We ran DFT-PBEsol on Li4OCl2 [No. 139] and found that its electron effective mass m* is 0.52 m_0.

We ran vdW-DF3-opt1 on ordered Cs1.5Rb0.5Te [No. 115] and found that its electron effective mass m* is 0.30 m_0.